| compound | symmetry | system | method | remark | result |
|---|---|---|---|---|---|
| ordered Sn0.5Ge0.5S2 | P2/m, #10 | +2.25% shear deformation between [010] and [001] | LDA | - | energy relative to the unstrained cell 1.797 meV/atom; shear stress 1.281 GPa |
| LuS2 | P4/nmm, #129 | - | r2SCAN | - | density of states within about 0.2 eV of the Fermi level 0.122 states/eV per atom |
| ordered SnTe0.5Se0.5 | P4/mmm, #123 | lattice fixed to that of Pb2TeSe | rev-vdW-DF2 | - | shear modulus (Hill average) 24.58 GPa; Young's modulus (Hill average) 59.34 GPa; elastic constant C11 64.84 GPa; elastic constant C12 32.47 GPa; elastic constant C13 3.63 GPa; elastic constant C33 94.57 GPa |
| NbO6Sr2Ti | P4/mmm, #123 | at a pressure of 4 GPa | r2SCAN | - | density of states within about 0.2 eV of the Fermi level 0.189 states/eV per atom |
| InMo2Te8Zr2 | Imm2, #44 | (001) in-plane biaxial strain of +0.5% | PBEsol | - | calculated band gap 0.00 eV |
| MgO6Zn5 | R3, #146 | - | BLYP | - | volume 12.7 Å³/atom |
| cubic BaCl2 | Fm-3m | +0.75% uniaxial strain along [001] | PBE | without LO-TO splitting | highest zone-center phonon 154 cm-1 |
| Ge4S5Se3 | Pm | - | PBE+D3(BJ) | - | mean distance from the Ge site to its 6 nearest neighbours 2.474 Å |